compound	symmetry	system	theory	remark	result
HgZnS2	P3m1	+1.5% uniaxial strain along [11-20]	SevenNet-l3i5 (machine-learned potential)	-	average volume per atom 23.6 Å3/atom
Co₃PtSi₄	R3, rhombohedral	-	PET-OMat-S (machine-learned potential)	-	average volume per atom 11.8 Å3/atom
CuIn2	Fm-3m	-	PET-OMat-S (machine-learned potential)	-	lowest q = 0 optical phonon frequency ν_opt (minus sign if imaginary) 111.7 cm⁻¹
CCrFeN	P3m1, trigonal	-1.6% isotropic strain within the (0001) plane	DFT-PBE	-	average volume per atom 9.6 Å3/atom
RuPd	P4/mmm	-	DFT (LDA)	-	theoretical E_g 0.00 eV
GaLu₂Mg	Fm3̄m, cubic	-	r²SCAN+rVV10	-	average volume per atom 22.3 Å3/atom
BiSbSe₂Te	R3m, rhombohedral	-	PET-OMAD-S+D3(BJ) (machine-learned potential)	-	lowest q = 0 optical phonon frequency ν_opt (minus sign if imaginary) 53.35 cm⁻¹
Al₅Cr₂Sn	C2/m, monoclinic	-	DFT-PBE	-	formation energy from the elements 0.03 eV atom⁻¹
NbTaC2	R-3m	-	DFT-PBEsol	-	formation energy from the elements -0.66 eV atom⁻¹
Co₄LuY	F4̄3m, cubic	FM state	WC	-	mean density of states in a window of roughly ±0.2 eV centred on E_F 1.178 states/eV per atom; degree of spin polarisation around E_F -65.11 %; maximum spin magnetic moment on a single atom 1.123 μB
CdTaO3	Pm-3m	on the lattice of HgTaO3	SCAN	-	mean density of states in a window of roughly ±0.2 eV centred on E_F 0.383 states/eV per atom
RuAl2	I4/mmm	at 10 GPa	DFT-PBEsol	without LO-TO splitting	highest Γ-point phonon frequency 479 cm⁻¹
rutile cobaltous fluoride	-	-	DFT-PBE	doubtful	electron effective mass 9.30 mₑ
MoSeTe₃V	P3m1, trigonal	-	HSEsol	-	net magnetization 0.17 Bohr magnetons per atom
CoMn₂O₃	Immm, orthorhombic	-0.8% isotropic strain within the (001) plane	DFT (LDA)	-	mean density of states in a window of roughly ±0.2 eV centred on E_F 0.602 states/eV per atom; degree of spin polarisation around E_F 3.18 %; maximum spin magnetic moment on a single atom 4.337 μB
B₄N₅Sc	R3m, rhombohedral	-	SevenNet-0 (machine-learned potential)	without LO-TO splitting	highest Γ-point phonon frequency 1266 cm⁻¹